Calculations on arsenic substituting for phosphorus (As_P) in hexagonal AlRbPH (space group P63mc) (1-in-18 replacement) with MACE-MPA-0 (machine-learned potential) yield a substitutional energy of 0.22 eV.